First-principles data

one B atom on free-standing monolayer 1H-MoS2 with O in place of one S of the upper face, where it lands from above | RPBE-D3(0) on r2SCAN+rVV10 geometries (remark: bonds of the sheet break open) | net spin moment 1 μB
H-passivated Si(110) (initially one H per top-layer Si) with HF added at a coverage of 0.8 nm⁻², recoil ejection of F from the surface, kick along the outward normal to the F atom, which has 1 F-Si bond to the surface and is outermost, 1.25 nm² cell at 0 K | r2SCAN+rVV10 on r2SCAN geometries (remark: the same calculation in r2SCAN missed its lab check on differences between elements' cohesive energies) | frozen-atom removal energy (to take neutral F far away with every atom frozen) 6.11 eV
Ge dangling bond back-bonded to two Ge and one O near the Al2O3/Ge(001) interface, 0.3 Å into the Ge from interface 2, the lower (001) face of Ge against Al2O3, total charge 0, reaction: Ge-H + HF → Ge-F + H2 | DFT-HSE06 (remark: one path at one site in one model; the reactants have a lower arrangement; the products have a lower arrangement; not checked against measurements) | reaction energy (final less initial state) 0.74 eV
non-crystalline In–Ga–Zn oxide with [In]:[Ga]:[Zn] = 2:3:1, O atom (bonded to 4 In; to 3 In and 1 Ga without the defect; 2.98 Å from the defect) at an O vacancy with one H 6.0 Å away (charge -1; as H on metal; the missing O was bonded to 1 In and 2 Ga; the metals nearest to the vacant site are In at 2.0 Å, Zn at 2.3 Å, Ga at 2.5 Å, Ga at 3.0 Å and In at 3.1 Å) | DFT-r2SCAN (remark: not checked against measurements; a learned potential made the glass; it may ionize in a larger cell; metals trap two of the electrons, and in HSE06 such forms are almost never as stable as charge +1; without the cell's charged background, about 0.2 eV higher per unit of positive charge; with the core hole its sign may differ) | initial-state O 1s binding-energy shift (relative to its element's mean in the defect-free film) -0.54 eV | initial-state O 1s binding-energy shift (relative to the same atom without the defect) -0.28 eV
underdense amorphous InGaZnO4 of density 5.24 g/cm³, O atom (neighbours Zn at 2.07 Å (which has 4 O), Zn at 2.07 Å (4 O), In at 2.09 Å (4 O), In at 2.21 Å (5 O); 2.73 Å from the defect) at an O vacancy (charge +2; the missing O was bonded to 2 In, 1 Ga and 1 Zn; nearest metals Zn at 1.9 Å, Ga at 2.0 Å, In at 2.3 Å, In at 3.1 Å and In at 3.6 Å), 1 eV broadening, energy scale calibrated to ZnO's measured peak | LAK with a full core hole on r2SCAN geometries (remark: not checked against measurements; a learned potential made the glass; includes a lasting rearrangement of the glass) | peak cross-section of the O K-edge absorption (1st of 4 peaks) 1.03 Mb | peak cross-section of the O K-edge absorption (2nd of 4 peaks) 0.50 Mb | peak cross-section of the O K-edge absorption (3rd of 4 peaks) 0.57 Mb | peak cross-section of the O K-edge absorption (4th of 4 peaks) 0.50 Mb
amorphous In-Ga oxide (In:Ga = 1:5), O atom (bonded to 3 Ga; 3.04 Å from the defect) at an O vacancy holding one H (charge +1; as H on metal; the missing O was bonded to 3 Ga; nearest metals Ga at 1.9 Å, Ga at 2.1 Å, Ga at 2.4 Å, Ga at 3.4 Å and Ga at 3.6 Å) | LAK on r2SCAN geometries (remark: such values missed their lab check; a learned potential made the glass; includes a lasting rearrangement of the glass) | quadrupole coupling C_Q of ¹⁷O 6.58 MHz
ZB GaAs, (S(As) + H(i)) complex, net spin 0 μB at charge +2 and 1 μB at charge +1, in a metastable form at charge +1 | DD-r2SCAN (remark: one charge is never the lowest (negative U); the pair isn't bound at some charges; such values missed their lab check) | relaxation energy (charge +2, from the geometry of charge +1) 0.40 eV | Huang Rhys factor (charge +2, from the geometry of charge +1) 19 | effective phonon energy (charge +2, along the +2/+1 configuration coordinate) 21 meV | relaxation energy (charge +1, from the geometry of charge +2) 0.34 eV | Huang Rhys factor (charge +1, from the geometry of charge +2) 18 | effective phonon energy (charge +1, along the +2/+1 configuration coordinate) 18 meV
non-crystalline In–Ga–Zn oxide with [In]:[Ga]:[Zn] = 10:1:1, O atom (neighbours Zn at 1.95 Å (which has 4 O), In at 2.18 Å (5 O), In at 2.20 Å (4 O), In at 2.20 Å (5 O); 2.47 Å from the defect) at interstitial H (charge -1; as H on metal; nearest metals In at 1.9 Å, In at 2.0 Å, Zn at 2.5 Å, In at 3.0 Å and In at 3.6 Å) | LAK ΔSCF on r2SCAN geometries (remark: not checked against measurements; a learned potential made the glass; usually not the lowest form at this charge; without the cell's charged background, about 0.2 eV higher per unit of positive charge) | core-level O 1s binding-energy shift (relative to its element's mean in the defect-free film) -0.29 eV
diamond-cubic Ge (Fd-3m, No. 227), (P(Ge) + Sn(Ge)) complex, in its lowest form at each charge | DFT-r2SCAN | isotropic principal value of the elastic dipole (positive if it expands the crystal) (charge +1, Fermi level at the valence band top) 3.6 eV
Cl diffusion along the coincidence interface of Ir(111) with N-terminated wurtzite AlN(000-1), matched at 4:3 surface cells, rotated by 30°, AlN strained by 1% and 1% | DFT-r2SCAN (remark: this method missed its lab check; an idealized interface) | segregation energy from its most stable site in bulk Ir (negative if bound) -2.68 eV
amorphous ternary oxide containing indium and gallium in a mole ratio of 1 to 1, O atom (bonded to 2 In and 1 Ga; 2.74 Å from the defect) at interstitial H (charge -1; as H on metal; nearest metals Ga at 1.7 Å, In at 1.8 Å, Ga at 2.7 Å, In at 3.1 Å and Ga at 3.3 Å) | DFT-r2SCAN (remark: such values missed their lab check; a learned potential made the glass; usually not the lowest form at this charge; includes a lasting rearrangement of the glass) | quadrupole coupling C_Q of ¹⁷O 5.35 MHz | field-gradient asymmetry η 0.37
clean (11-20) surface of 4H-SiC, etch step SF4(g) → F (on 1 Si) + SF3 (on 1 C) (SF4 breaking its S-F bond), 1.07 nm² cell | HSE06-D3(BJ)//r2SCAN+rVV10 (remark: not checked against measurements) | reaction energy (from the separated reactants to the product) -2.76 eV
amorphous In-Ga-Zn oxide (In:Ga:Zn = 1:2:1), O atom (bonded to 1 In and 2 Ga; 3.59 Å from the defect) at an O vacancy (charge +2; the missing O was bonded to 1 In, 1 Ga and 1 Zn; nearest metals Zn at 2.4 Å, Ga at 2.8 Å, In at 2.9 Å, Ga at 3.1 Å and Ga at 3.2 Å) | DFT-r2SCAN (remark: not checked against measurements; a learned potential made the glass; without the cell's charged background, about 0.2 eV higher per unit of positive charge; with the core hole its sign may differ) | initial-state O 1s binding-energy shift (relative to its element's mean in the defect-free film) 0.30 eV | initial-state O 1s binding-energy shift (relative to the same atom without the defect) 0.02 eV
non-crystalline In–Ga–Zn oxide with [In]:[Ga]:[Zn] = 3:1:1, In atom (bonded to 5 O; 3.74 Å from the defect) at an O vacancy holding two H (charge +2; as one H on metal and a hydroxyl; the missing O was bonded to 3 In and 1 Zn; nearest metals In at 2.1 Å, In at 2.2 Å, Zn at 2.7 Å, In at 2.7 Å and Zn at 2.9 Å) | DFT-r2SCAN (remark: not checked against measurements; a learned potential made the glass; without the cell's charged background, about 0.2 eV higher per unit of positive charge; with the core hole its sign may differ) | initial-state In 1s binding-energy shift (relative to its element's mean in the defect-free film) 0.19 eV | initial-state In 1s binding-energy shift (relative to the same atom without the defect) 0.18 eV
Sn(NMe2)4 adsorbed on α-cristobalite SiO2(101) with 4.9 F per nm², coverage 0.61 per nm², intact | RPBE-D3//r2SCAN+rVV10 (remark: not checked against measurements) | adsorption energy (negative if bound) -0.56 eV
partially F-terminated AlN(0001) (three F to every four top Al atoms), C atom (bonded to 3 H and Al, and to Al of the surface; one of 2 alike) of intact adsorbed AlMe3, coverage 1.00 per nm² | PBEsol ΔSCF on r2SCAN+rVV10 geometries (remark: its lab check passed, but had no case like this; the slab has an unscreened polarization field; the slab's own field lowers the top's lines by roughly 0.55 eV against the substrate's; a bond of the surface opens) | core-level C 1s binding energy (from the vacuum level of the adsorbate-free surface, calibrated to one measured line) 290.15 eV